{"compound": "polar Pca2₁ ZrO2 containing Sr on 3.12% of cation sites together with compensating O-site vacancies on 1.56% of O sites", "system": "in-plane cell vectors of the polar phase's (001) plane scaled by -1% biaxial strain, own orientation of lowest energy, one special quasi-random Zr31SrO63 cell", "method": "GGA-PBEsol", "remark": "not checked against measurements", "minimum pseudocubic lattice parameter [Å]": 5.005, "second-longest pseudocubic lattice parameter [Å]": 5.129, "longest pseudocubic lattice parameter [Å]": 5.214}
{"compound": "Ag-doped monoclinic ZrO2 (P21/c) with Ag on 6.25% of cation sites and charge-compensating vacancies on 4.69% of O sites", "system": "relaxed lattice parameters and positions (zero stress), one Zr30Ag2O61 SQS, no configurational averaging", "method": "DFT-LDA", "remark": "not checked against measurements", "minimum pseudocubic lattice parameter [Å]": 5.096, "second-longest pseudocubic lattice parameter [Å]": 5.167, "longest pseudocubic lattice parameter [Å]": 5.265}
{"compound": "antipolar o-ZrO2 (Pbca) with 3.12% of cation sites occupied by Lu and 3.12% by Ta", "system": "relaxed lattice parameters and positions (zero stress), one Zr30LuTaO64 SQS, no configurational averaging", "method": "r²SCAN", "remark": "not checked against measurements", "minimum pseudocubic lattice parameter [Å]": 5.045, "second-longest pseudocubic lattice parameter [Å]": 5.098, "longest pseudocubic lattice parameter [Å]": 5.268}
{"compound": "ZrO2:Mg,Mo (3.12 and 3.12 cat%, respectively) in the monoclinic P21/c phase", "system": "relaxed lattice parameters and positions (zero stress), one Zr30MgMoO64 SQS, no configurational averaging", "method": "GGA-PBEsol", "remark": "not checked against measurements", "minimum pseudocubic lattice parameter [Å]": 5.118, "second-longest pseudocubic lattice parameter [Å]": 5.198, "longest pseudocubic lattice parameter [Å]": 5.288}
{"compound": "HfO2 + 3.12 at.% Sr (cation basis), orthorhombic Pbca, antipolar, with 1.56% of O sites empty to balance the dopant charge", "system": "in-plane cell vectors of the polar phase's (111) plane scaled by -3% biaxial strain, own orientation of lowest energy, one special quasi-random Hf31SrO63 cell", "method": "GGA-PBEsol", "remark": "not checked against measurements", "minimum pseudocubic lattice parameter [Å]": 4.951, "second-longest pseudocubic lattice parameter [Å]": 5.025, "longest pseudocubic lattice parameter [Å]": 5.172}
{"compound": "monoclinic (P21/c) ZrO2 with Cd on 9.38% of the cation sites and compensating vacancies on 4.69% of the O sites", "system": "stress-free, one quasi-random Zr29Cd3O61 cell", "method": "DFT-LDA", "remark": "not checked against measurements", "minimum pseudocubic lattice parameter [Å]": 5.120, "second-longest pseudocubic lattice parameter [Å]": 5.142, "longest pseudocubic lattice parameter [Å]": 5.266}
{"compound": "La-doped, O-deficient tetragonal Hf0.75Zr0.25O2 (P42/nmc) with La on 12.5% of cation sites and compensating vacancies on 3.12% of O sites", "system": "relaxed lattice parameters and positions (zero stress), one Hf21Zr7La4O62 SQS, no configurational averaging", "method": "r2SCAN+rVV10", "remark": "not checked against measurements; the tetragonal cell is distorted, and is tetragonal only on average; nearer to cubic than to tetragonal", "minimum pseudocubic lattice parameter [Å]": 5.146, "second-longest pseudocubic lattice parameter [Å]": 5.161, "longest pseudocubic lattice parameter [Å]": 5.166}
{"compound": "antipolar orthorhombic (Pbca) HfO2 doped with 50 cat.% Zr", "system": "relaxed lattice parameters and positions (zero stress), one Hf16Zr16O64 SQS, no configurational averaging", "method": "DFT-LDA", "minimum pseudocubic lattice parameter [Å]": 4.968, "second-longest pseudocubic lattice parameter [Å]": 5.016, "longest pseudocubic lattice parameter [Å]": 5.194}
{"compound": "Y-doped monoclinic Hf0.5Zr0.5O2 (P21/c) with Y on 12.5% of cation sites and charge-compensating vacancies on 3.12% of O sites", "system": "in-plane cell vectors of the polar phase's (111) plane scaled by +2% biaxial strain, own orientation of lowest energy, one special quasi-random Hf14Zr14Y4O62 cell", "method": "r2SCAN+rVV10", "remark": "not checked against measurements", "minimum pseudocubic lattice parameter [Å]": 5.018, "second-longest pseudocubic lattice parameter [Å]": 5.147, "longest pseudocubic lattice parameter [Å]": 5.337}
{"compound": "Y,Sc-codoped t-Hf0.5Zr0.5O2 (P42/nmc) with 3.12% Y and 3.12% Sc on the cation sublattice and 1.56% of O sites vacant for charge compensation", "system": "relaxed lattice parameters and positions (zero stress), one Hf15Zr15YScO63 SQS, no configurational averaging", "method": "HSE", "remark": "not checked against measurements", "minimum pseudocubic lattice parameter [Å]": 5.075, "second-longest pseudocubic lattice parameter [Å]": 5.076, "longest pseudocubic lattice parameter [Å]": 5.178}
{"compound": "Hf0.5Zr0.5O2 in the tetragonal P42/nmc phase with 9.38% anion-site N substitution and compensating vacancies on 4.69% of the O sites", "system": "relaxed lattice parameters and positions (zero stress), one Hf16Zr16O55N6 SQS, no configurational averaging", "method": "r²SCAN", "remark": "not checked against measurements", "minimum pseudocubic lattice parameter [Å]": 5.083, "second-longest pseudocubic lattice parameter [Å]": 5.091, "longest pseudocubic lattice parameter [Å]": 5.153}
{"compound": "oxygen-deficient antipolar Pbca ZrO2 with cation fractions of 12.5% La and 6.25% Ge compensated by vacancies at 3.12% of the oxygen positions", "system": "relaxed lattice parameters and positions (zero stress), one Zr26La4Ge2O62 SQS, no configurational averaging", "method": "GGA-PBEsol", "remark": "not checked against measurements; the antipolar phase is strongly distorted", "minimum pseudocubic lattice parameter [Å]": 5.119, "second-longest pseudocubic lattice parameter [Å]": 5.152, "longest pseudocubic lattice parameter [Å]": 5.251}
{"compound": "tetragonal Hf0.5Zr0.5O2:C (P42/nmc, C at 3.12% of cations)", "system": "relaxed lattice parameters and positions (zero stress), one Zr16Hf15CO64 SQS, no configurational averaging", "method": "GGA-PBEsol", "remark": "not checked against measurements; the tetragonal cell is distorted, and is tetragonal only on average", "minimum pseudocubic lattice parameter [Å]": 5.070, "second-longest pseudocubic lattice parameter [Å]": 5.078, "longest pseudocubic lattice parameter [Å]": 5.192}
{"compound": "Gd-doped monoclinic Hf0.5Zr0.5O2 (P21/c) with Gd on 12.5% of cation sites and charge-compensating vacancies on 3.12% of O sites", "system": "in-plane cell vectors of the polar phase's (001) plane scaled by 0% biaxial strain, own orientation of lowest energy, one special quasi-random Hf14Zr14Gd4O62 cell", "method": "GGA-PBEsol", "remark": "not checked against measurements", "minimum pseudocubic lattice parameter [Å]": 5.080, "second-longest pseudocubic lattice parameter [Å]": 5.257, "longest pseudocubic lattice parameter [Å]": 5.319}
{"compound": "P21/c-phase ZrO2 with 6.25% of cation sites La, 6.25% of cation sites Gd and 3.12% of O sites vacant to compensate charge", "system": "relaxed lattice parameters and positions (zero stress), one Zr28La2Gd2O62 SQS, no configurational averaging", "method": "r²SCAN", "remark": "not checked against measurements", "minimum pseudocubic lattice parameter [Å]": 5.204, "second-longest pseudocubic lattice parameter [Å]": 5.267, "longest pseudocubic lattice parameter [Å]": 5.351}
{"compound": "La,Si-codoped t-ZrO2 (P42/nmc) with 6.25% La and 3.12% Si on the cation sublattice and 1.56% of O sites vacant for charge compensation", "system": "relaxed lattice parameters and positions (zero stress), one Zr29La2SiO63 SQS, no configurational averaging", "method": "r²SCAN", "remark": "not checked against measurements", "minimum pseudocubic lattice parameter [Å]": 5.130, "second-longest pseudocubic lattice parameter [Å]": 5.130, "longest pseudocubic lattice parameter [Å]": 5.218}